DFT results

r2SCAN predicts that a vacancy–hydrogen defect pair (Vac_Ga–H_i) in wurtzite gallium nitride (charge -1, C1 but nearly Cs symmetry, local vibrational mode: the 3rd highest of 4, a bend or wag of H across its bond to N) has a harmonic vibrational frequency of 993 cm-1 and a harmonic vibrational frequency with one ¹⁴N atom 1.03 Å from the defect's H replaced by ¹⁵N of 990 cm-1.
rev-vdW-DF2 gives CH3CH2O adsorbed on Ru(0001) precovered with 1.9 (Cp) per nm² (1.59 nm² cell) (remark: this method missed its lab check on clean surfaces) a reaction energy to form it from the gases CH4, H2O and H2 of 0.90 eV.
PBEsol + Landauer transport gives the bcc W(110) / D022 Al3Ti(112) junction (listed from the bottom up, matched at 12:3 surface cells, strained by up to 1.1%, close-packed rows parallel) (remark: the same calculation in r2SCAN missed its lab check on sharp joins of pure metals; an idealized interface) a specific resistance of 2.10 fΩ m², a R̄ (incident from bottom W) of 69.7 %, an average reflection probability of electrons arriving from the overlying Al3Ti of 46.3 % and a G/A (Landauer) of 0.2759 ×10¹⁵ S/m².
rev-vdW-DF2 gives the surface reaction CH2C(O)CHC(CH)O_ads → CH2C(O)CHCO_ads + CH_ads over Rh(111) (remark: not checked against measurements) a reaction energy with each species adsorbed separately of -0.68 eV.
r2SCAN gives interstitial O in a stack of amorphous HfO2 between W(110) electrodes with 6.2 more O per nm² (8.5 Å from the electrode's outer plane at interface 1, in the amorphous HfO2, 8.8×10¹³ per cm²) (remark: one site in one model; includes a wider rearrangement of the stack; a lone defect's would differ; only one void was searched; not checked against measurements) an E^f at EF of the metal electrode, vs. O2 molecules of -3.76 eV.
r2SCAN+rVV10 gives O3 adsorbed on the α-cristobalite SiO2 (101) surface with 2.4 OSiMe3 nm⁻² and 2.4 OH nm⁻² (coverage 0.61 per nm², reacted: CH3O3 (with CH3 from the surface, on Si), 1 O-O bond opened and 1 O-O bond formed) (remark: not checked against measurements; one of several forms of this termination; other products may be lower) a reactive chemisorption energy, gas-phase reference (negative = exothermic) of -3.06 eV.
r2SCAN-D4//ωB97X-D3(BJ) gives the gas-phase bond fission of HfOF2 yielding HfOF + F (remark: not checked against measurements) a 0 K bond dissociation energy of 6.30 eV.
PBE0-D3(BJ)//ωB97X-D3(BJ) predicts that the gas-phase dissociation Zr(vinyl)(OMe)3 → Zr(OMe)3 + C2H3 (remark: not checked against measurements) has a 0 K bond dissociation energy of 3.32 eV.
r2SCAN+rVV10 predicts that molybdenum in an interstitial position in hexagonal boron nitride has a nearest-neighbor Mo-N distance (charge state +2) of 2.29 Å, a nearest-neighbor Mo-N distance (charge state +1) of 2.28 Å, a nearest-neighbor Mo-B distance (charge state 0) of 2.32 Å and a nearest-neighbor Mo-B distance (charge state -2) of 2.23 Å.
r2SCAN gives the Cl dopant at the O site of amorphous Ga-Zn-O with cation ratio Ga:Zn = 1:5 (n-type limit (EF at the CBM), ½Cl2 and ½O2 reservoirs, O site with pre-defect bonds to Zn of 1.82, 2.05, 2.12 and 2.18 Å) (remark: a learned potential made the glass; not checked against measurements; one site in one model; in a larger cell the conduction band may take its electrons) a defect formation energy, q = -1 of 1.78 eV.
LAK with a full core hole on r2SCAN geometries gives an O atom (neighbours Ga at 1.84 Å (which has 4 O), Zn at 2.00 Å (4 O), Zn at 2.03 Å (4 O), Zn at 2.04 Å (5 O)) in amorphous In-Ga-Zn-O (In:Ga:Zn = 1:3:6) (undefected host, quenched structure no. 1, broadening width 1 eV, energies corrected to reproduce the experimental peak in ZnO) (remark: not checked against measurements; a learned potential made the glass) a X-ray absorption cross section at the single peak of the oxygen K edge of 1.27 Mb.
HSE06 on r2SCAN geometries predicts that an O atom (bonded to 2 In and 3 Zn; to 1 In and 3 Zn without the defect; 1.83 Å from the defect) at interstitial H (charge -1; as a hydroxyl; nearest metals Zn at 2.2 Å, Zn at 2.3 Å, In at 2.5 Å, In at 2.6 Å and In at 2.7 Å) in InGaZnO4 (amorphous, quench rate = 270 K/ps) (remark: such values missed their lab check; a learned potential made the glass; metals trap two of the electrons, and in HSE06 such forms are almost never as stable as charge +1; includes a lasting rearrangement of the glass) has a ¹⁷O NMR quadrupolar coupling parameter C_Q of -2.67 MHz.